Computed values

B2 RhGa (#221), p-type carriers; HSE06 + SOC; thermoelectric power at 900 K and a carrier density of 1e+18 cm⁻³ -9 uV/K; thermoelectric power at 900 K and a carrier density of 1e+19 cm⁻³ -9 uV/K; thermoelectric power at 900 K and a carrier density of 1e+20 cm⁻³ -9 uV/K; thermoelectric power at 900 K and a carrier density of 1e+21 cm⁻³ -8 uV/K
tricalcium tungstate (Ca3WO6) (#148), p-type carriers; HSE06 + SOC (remark: The holes are so heavy that they may hop rather than move in bands, which the calculation assumes); thermoelectric power at 900 K and a carrier density of 1e+18 cm⁻³ 856 uV/K; thermoelectric power at 900 K and a carrier density of 1e+19 cm⁻³ 658 uV/K; thermoelectric power at 900 K and a carrier density of 1e+20 cm⁻³ 459 uV/K; thermoelectric power at 900 K and a carrier density of 1e+21 cm⁻³ 261 uV/K